Calculated properties

Within PET-OMat-S+D3(BJ) (machine-learned potential), a neutral Cu vacancy in CuAlTi2O6 (R3) (40-atom cell, from the pure elements) is found to have a formation energy of -0.31 eV.

A sheet of Ga6Se3Te2S was studied in PW91 (remark: doubtful), where its electron affinity equals 3.58 eV.

orthorhombic Cu3Ni2Co (Pmmm, #47) was studied in MACE-MPA-0 (machine-learned potential), where its shear modulus (Hill average) equals 75.18 GPa, its Young's modulus (Hill average) equals 196.6 GPa, its Poisson's ratio (Hill average) equals 0.307, its longitudinal speed of sound in a polycrystal equals 5.513 km/s, its transverse speed of sound in a polycrystal equals 2.908 km/s and its elastic Debye temperature equals 429.8 K.

orthorhombic ordered PtGe0.5Si0.5(100) (Pmn21, #31) (3.7 Å film) was studied in DFT (LDA) (remark: doubtful: it includes the strain energy of another functional's geometry), where its surface energy equals 1.29 J/m².

rhombohedral PbSb2Te4 (R-3m, #166) was studied in rev-vdW-DF2, where its calculated smallest direct gap equals 0.167 eV.

Within DFT (PBEsol), a neutral Mn_Cd center in monoclinic MnCdSe2 (C2/m, #12) (32-atom cell) is found to have a largest shift of a host atom of 0.114 Å.

A (0001) film of antimony (about 7 Å thick) was studied in revPBE, where its electron affinity equals 3.81 eV.

Within hybrid DFT (HSE06), a neutral Si vacancy (site 11 of 11) in GeSi11 (Cm) (36-atom cell) (remark: doubtful) is found to have a net spin moment of the cell of 2 μB and a largest spin moment on one atom of 0.203 μB.